Computed values

| formula | symmetry | method | average volume per atom [A^3/atom] |
|---|---|---|---|
| LaLu3S8 | P1 | MACE-MPA-0 (machine-learned potential) | 23.0 |
| monoclinic Mg2NbPb | C2/m | HISS | 20.1 |